ZnCrTiSe3S [P41] by r2SCAN+rVV10 => density 5.04 g/cm3, E_hull (compound itself excluded from the hull) 48 meV atom⁻¹, cohesive energy (E_coh) 4.14 eV per atom, DOS at E_F 0.05 per eV per atom
Hf5Nb3 [Pmmn] by r2SCAN => magnetization M 0.00 μ_B/atom
CrTi3Se6S2 [P-3m1] by r2SCAN+rVV10 (remark: the magnetic order is undecided) => magnetization M 0.19 μ_B/atom
Ca7B2 [P4/mmm] by r2SCAN => ΔH_f -0.11 eV per atom